Computed values

## Mo_i in amorphous HfSiO4, charge 0, mean over cells' lowest sites
r2SCAN meta-GGA results
remark: this method missed its lab check; a learned potential made the glass; charge or spin leaves the guest in some cells
distance from Mo to its nearest atom: 2.09 Å

## Pt in Fm-3m, no. 225, adsorbed H* on the (111) facet, unreconstructed, with the A step (close-packed, with a square microfacet), on the vicinal (557) surface with terraces 13.6 Å wide, one H per 8.3 Å of step, with H in the terrace's middle, in an fcc hollow, bonded to 3 Pt of the terrace
DFT (PBEsol) results
remark: converged only to about 0.04 eV
change in the work function from the clean surface's: -0.02 eV

## CH4 over hydroxylated h-La2O3(0001) (hexagonal, 10.0 OH per nm²), coverage 0.83 per nm², intact
HSE06-D3//r2SCAN+rVV10 results
remark: not checked against measurements; one of several forms of this termination; the surface is metastable, as it has a lower form
adsorption energy (negative if bound): -0.26 eV

## amorphous In-Ga-O with In:Ga = 1:1, Ga atom (bonded to 4 O; 3.78 Å from the defect) at an O vacancy (charge 0; the missing O was bonded to 1 In and 2 Ga; nearest metals Ga at 1.5 Å, Ga at 1.6 Å, In at 2.3 Å, In at 3.5 Å and Ga at 3.6 Å)
r2SCAN meta-GGA results
remark: not checked against measurements; a learned potential made the glass; includes a lasting rearrangement of the glass; with the core hole its sign may differ
initial-state Ga 1s binding-energy shift (relative to its element's mean in the defect-free film): 0.24 eV
initial-state Ga 1s binding-energy shift (relative to the same atom without the defect): 0.07 eV

## C15 YAl2, r2SCAN structure
PBEsol + Boltzmann transport with a constant mean free path results
remark: not checked against measurements
transverse orbital magnetoresistance Δρ/ρ (averaged over three axes, with field times mean free path at 100 T nm): 1.8 %
transverse orbital magnetoresistance Δρ/ρ (averaged over three axes, with field times mean free path at 1000 T nm): 45 %
longitudinal orbital magnetoresistance Δρ/ρ (averaged over three axes, with field times mean free path at 100 T nm): 1.2 %
longitudinal orbital magnetoresistance Δρ/ρ (averaged over three axes, with field times mean free path at 1000 T nm): 23 %

## Pca2_1 Hf0.5Zr0.5O2 (001) slab in vacuum (6 cation layers), polar axis c, Hf and Zr in alternate planes, with 1 × (O replaced by N on the positive face and O replaced by F on the negative face) per 26 Å² cell
HSE06 on r2SCAN+rVV10 geometries results
remark: not checked against measurements
surface energy (mean of both faces, relative to the crystal and free HF and NH3 and H2O at 0 K): 2.12 J/m²
energy relative to the bulk monoclinic (P21/c) phase and free HF and NH3 and H2O at 0 K: 650.3 meV per cation
energy of the crystal that it was cut from relative to the bulk monoclinic (P21/c) phase: 67.1 meV per cation
vacuum level at the polarization's positive face minus that at its negative face: 0.56 eV

## pair of neutral Si and Y atoms in vacuum, lowest electronic state found, head-on collision, by centre-of-mass energy
scalar-relativistic LDA results
remark: not checked against measurements
distance of closest approach (at 1 eV): 1.809 Å
distance of closest approach (at 3 eV): 1.715 Å
distance of closest approach (at 10 eV): 1.525 Å
distance of closest approach (at 30 eV): 1.298 Å
distance of closest approach (at 100 eV): 1.023 Å
distance of closest approach (at 300 eV): 0.750 Å

## gas-phase reaction Ti(C5Me5)(OtBu)3 → Ti(C5Me5)(OH)(OtBu)2 + Me2C=CH2
transition-state theory on PBE0-D3(BJ) results
remark: not checked against measurements
log10 of the high-pressure rate constant in s⁻¹ (200 °C): -11.7
log10 of the high-pressure rate constant in s⁻¹ (300 °C): -7.2
log10 of the high-pressure rate constant in s⁻¹ (400 °C): -4.1

## the gas-phase reaction Zr(SiH3)(NMe2)3 → Zr(SiH3)(NMe2)2 + NMe2
a collision-limit estimate on ωB97M(2)//PBE0-D3(BJ) results
remark: not checked against measurements
log10 of an upper bound on the high-pressure rate constant in s⁻¹ (200 °C): -23.5
log10 of an upper bound on the high-pressure rate constant in s⁻¹ (300 °C): -15.8
log10 of an upper bound on the high-pressure rate constant in s⁻¹ (400 °C): -10.4

## AlCl on the (110) surface of molybdenum
rev-vdW-DF2 results
remark: some starts fell apart, so it may be short-lived
shortest bond from adsorbate Al to surface Mo: 2.63 Å
Al-Cl bond length within the adsorbate: 2.11 Å

## 3C-SiC in F-43m, Bi on C's site, charge +1, no free-carrier scattering, 1e20 defects/cm³
PBEsol (partly with r2SCAN force constants) + T-matrix and Boltzmann transport results
remark: the same calculation in r2SCAN missed its lab check on dopants that give free carriers; the defect's scattering is probably a little low
lattice thermal conductivity at 300 K (with only the defect's force-constant change): 277 W/(m K)

## Pb-doped polar orthorhombic ZrO2 (Pca2₁) with Pb on 3.12% of cation sites and charge-compensating vacancies on 1.56% of O sites, stress-free, one quasi-random Zr31PbO63 cell
r2SCAN+rVV10 results
remark: not checked against measurements
Hill bulk modulus: 197 GPa
Hill shear modulus: 103 GPa

## tetragonal (P4mm) BaTiO3(001) sandwiched between SrO-terminated SrRuO3(001) electrodes under short-circuit conditions, 17 cation planes thick, ending in TiO2, cubic perovskite SrRuO3 strained to fit the film, abrupt single-domain model, with Al in place of all the outermost cations at its top interface, polarized toward the top interface, reached by spontaneous reversal from the opposite polarity, planes counted from the interface that the polarization points away from
r2SCAN+rVV10 results
remark: not checked against measurements
out-of-plane polar cation-anion offset in cation plane 1: 0.14 Å
out-of-plane polar cation-anion offset in cation plane 2: 0.14 Å
out-of-plane polar cation-anion offset in cation plane 3: 0.14 Å
out-of-plane polar cation-anion offset in cation plane 4: 0.13 Å
out-of-plane polar cation-anion offset in cation plane 5: 0.14 Å
out-of-plane polar cation-anion offset in cation plane 6: 0.13 Å

## S substituting for Mo at the coincidence interface of tetragonal MoSi2(110) with bcc Ta(110), substituting on the most compressed Mo site, one solute atom per 1.06 nm², matched at 3:7 surface cells, rotated by 24.7°, Ta strained by 1.4% and -3.1%
r2SCAN meta-GGA results
remark: not checked against measurements; an idealized interface, with no sites tried inside the Ta
segregation energy from a substitutional site in bulk MoSi2 (negative if bound): -0.45 eV

## monoclinic HfO2 in P21/c, vacancy of O, on the O site with 4 Hf neighbours at a mean 2.20 Å, net spin 1 μB at charge +1 and 0 μB at charge 0, in a metastable form at charge +1
DD-r2SCAN results
remark: the host also self-traps holes; such values missed their lab check
emission width at 0 K (hole capture at charge 0): 0.49 eV

## CuMg2 in Fddd, no. 70, r2SCAN structure, axes a < b < c
HSE06 + Boltzmann transport with a constant mean free path results
remark: the same calculation in r2SCAN missed its lab check
ordinary weak-field Hall coefficient at 295 K (negative if electron-like) (field along a): 1.36 ×10⁻¹⁰ m³/C
ordinary weak-field Hall coefficient at 295 K (negative if electron-like) (field along b): 1.05 ×10⁻¹⁰ m³/C
ordinary weak-field Hall coefficient at 295 K (negative if electron-like) (field along c): -3.46 ×10⁻¹⁰ m³/C
ordinary weak-field Hall coefficient at 295 K (negative if electron-like) (averaged over directions): -0.351 ×10⁻¹⁰ m³/C

## pair of neutral Na and I atoms in vacuum, lowest electronic state found, head-on collision, by centre-of-mass energy
scalar-relativistic LDA results
remark: not checked against measurements
distance of closest approach (at 1000 eV): 0.519 Å
distance of closest approach (at 3000 eV): 0.3473 Å

## the gas-phase dissociative ionization e⁻ + GeFI3 → GeFI2 + I⁺ + 2 e⁻
CCSD(T)//ωB97X-D3(BJ) results
remark: not checked against measurements
thermochemical threshold energy at 0 K: 12.65 eV

## elementary step CH3CNC* + * → CH2CNC* + H* on Rh(111)
optB88-vdW//rev-vdW-DF2 results
remark: the same calculation in rev-vdW-DF2 missed its lab check
activation barrier from the adsorbed reactant: 0.74 eV

## low-density a-InGaZnO4 model with ρ = 5.24 g·cm⁻³, O atom (bonded to 1 Ga and 2 Zn; 3.89 Å from the defect) at an O vacancy (charge 0; the missing O was bonded to 1 In and 3 Zn; nearest metals Zn at 1.8 Å, In at 1.9 Å, Zn at 2.3 Å and Zn at 2.7 Å)
r2SCAN meta-GGA results
remark: such values missed their lab check; a learned potential made the glass
quadrupole coupling C_Q of ¹⁷O: 4.52 MHz
field-gradient asymmetry η: 0.84

## amorphous Ga-Zn-O with Ga:Zn = 2:1, O atom (bonded to 2 Ga and 1 Zn; 3.78 Å from the defect) at an O vacancy holding one H (charge -1; as H on metal; the missing O was bonded to 3 Ga; nearest metals Ga at 1.4 Å, Ga at 1.6 Å, Ga at 2.2 Å, Ga at 3.4 Å and Zn at 3.4 Å)
r2SCAN meta-GGA results
remark: such values missed their lab check; a learned potential made the glass; metals trap two of the electrons, and in HSE06 such forms are almost never as stable as charge +1
quadrupole coupling C_Q of ¹⁷O: 5.10 MHz
field-gradient asymmetry η: 0.66

## bixbyite In2O3, Al_In center, charge +1, spin 1/2, on the In site with 6 O at a mean 2.19 Å, about C2 symmetry, nucleus: In with 6 O at 2.13 to 2.25 Å, 4.21 Å from the atom with the most spin, mean of 2 alike
DD-PBE0 on HSE06 geometries results
quadrupole coupling eQVzz/h of ¹¹⁵In: -103 MHz
net spin on the atom (in its Voronoi cell): 0.000 electrons

## layered hexagonal phase of AlN containing calcium at 16.7% and tantalum at 8.33% of the cation sites, constrained to stay flat, stress-free, one quasi-random Al36Ca8Ta4N48 cell
HSE06 on r2SCAN+rVV10 geometries results
remark: this method missed its lab check
calculated band gap (counting any defect levels): 2.03 eV

## dissociative electron attachment to gas-phase SiF3(SH) producing SiF3⁻ and SH
CCSD(T)//ωB97X-D3(BJ) results
remark: not checked against measurements
thermochemical threshold energy at 0 K: 1.76 eV

## a regular Si-Si bond near the interface of Si4O5N2 on Si(001), 1.0 Å into the Si from interface 1, total charge 0, reaction: among the atoms of Si-Si + HCl, a step that breaks Si-Si and Cl-H and forms Si-H, Si-Cl and Si-H
r2SCAN meta-GGA results
remark: one path at one site in one model; a more direct path may be much lower; only H's modes are counted; not checked against measurements
zero-point correction to the forward barrier (with hydrogen): -0.094 eV
zero-point correction to the forward barrier (with deuterium): -0.066 eV
zero-point correction to the reverse barrier (with hydrogen): -0.077 eV
zero-point correction to the reverse barrier (with deuterium): -0.054 eV
zero-point correction to the reaction energy (with hydrogen): -0.017 eV
zero-point correction to the reaction energy (with deuterium): -0.012 eV

## Ru(0001), with a full layer of H in fcc hollows, N atom (in C10H31N5Ta, which has no bond to the surface; bonded to 2 C and Ta; N-C 1.44 to 1.45 Å, N-Ta 2.02 Å) of reacted Ta(NMe2)5 (turned into C10H31N5Ta (with H from the slab, with no bond to the surface)), coverage 0.99 per nm²
r2SCAN ΔSCF on r2SCAN+rVV10 geometries results
remark: not checked against measurements; other products may be lower; the hole is probably overscreened in this small cell; a charge-transfer final state, so the main line may lie higher
core-level N 1s binding-energy shift (relative to N bonded to 2 C and Ta in gaseous Ta(NMe2)5, the mean over its unlike such atoms, after adding the adsorbate-free surface's work function): 1.65 eV
final-state (screening) part of the N 1s shift (relative to N bonded to 2 C and Ta in gaseous Ta(NMe2)5, the mean over its unlike such atoms, after adding the adsorbate-free surface's work function): -1.17 eV

## cubic GaAs, N_As–V_Ga center, charge -3, atom: Ga with 1 N at 1.92 Å and 3 As at 2.51 to 2.53 Å, 1.9 Å from the defect
r2SCAN meta-GGA results
Bader charge of Ga (ground state): 0.94 e
change in the Bader charge of Ga (from the perfect crystal): 0.27 e

## bare W(110), reaction Hf(OtBu)4 → C16H35HfO4* + H* (by C-H scission; Hf(OtBu)4 = tetrakis(tert-butoxo)hafnium) at a full inhibitor layer of acetic acid (bound by AcOH → C2H3O2* + ½ H2; 7.4 per nm²), less one molecule per cell,, 1.48 nm² cell
optB88-vdW//r2SCAN+rVV10 results
remark: not checked against measurements; a higher saddle may lie on the way
transition-state energy (relative to the separated reactants): 2.53 eV
activation barrier (from the adsorbed state): 3.43 eV
shift of the transition-state energy by the inhibitor (inhibited less uninhibited surface, each at its best site): 4.89 eV

## bare WC(0001), ending in W versus amorphous SiO2 with 4.1 OH per nm², initial uptake of MoCl5 with no inhibitor, precursor at 10 Pa
transition-state theory on optB88-vdW//r2SCAN+rVV10 (no better than guessing on published processes) results
remark: r2SCAN+rVV10 missed its lab check on sticking probabilities; first steps on ideal surfaces, not a film's selectivity; one patch of a glass that a learned potential made; the slab has a lower form; this approach missed its lab check on selectivity; uptake on SiO2 may be too low; uptake on WC(0001) may be too high
log10 of the uptake rate on WC(0001) over that on SiO2 (250 °C): 0.0
log10 of the uptake rate on WC(0001) over that on SiO2 (400 °C): 0.4
log10 of the uptake rate on WC(0001) over that on SiO2 (550 °C): 1

## near-interface trivalent silicon (two Si back bonds, one O back bond), HfSiO4 on Si(001), 0.6 Å into the Si from interface 2, the lower (001) face of Si against HfSiO4, total charge 0, reaction: Si• + H2 → Si-H + H
HISS + transition-state theory with a kT/h prefactor results
remark: one path at one site in one model; the released atom ends up bonded, not free; the same calculation in HSE06 missed its lab check
log10 of the zero-point-corrected forward rate per second (at 125 °C): 2.5
log10 of the zero-point-corrected forward rate per second (at 400 °C): 7.0
log10 of the zero-point-corrected reverse rate per second (at 125 °C): -3.6
log10 of the zero-point-corrected reverse rate per second (at 400 °C): 3.4

## abstraction reaction SnCl4 + H → SnCl3 + HCl in the gas phase
r2SCAN-D4//ωB97X-D3(BJ) results
reaction enthalpy at 298 K: -91.1 kJ/mol

## the reaction Ru(C2H5)Cl3* + H* → RuCl3* + C2H6* on Al-terminated RuAl(100)
harmonic transition-state theory on optB88-vdW//rev-vdW-DF2 results
remark: the same calculation in rev-vdW-DF2 missed its lab check on barriers; a bond is so stretched that an adsorbate may be little more than its pieces
log10 of the backward rate constant in s⁻¹ (300 °C, per site at unit coverages): 8.2